With DFT-PBEsol, we obtain for Sb2GaP3 (R3) (lattice fixed to that of In2GaP3) an electronic density of states near the Fermi level (within about 0.4 eV) of 0.436 states/eV per atom.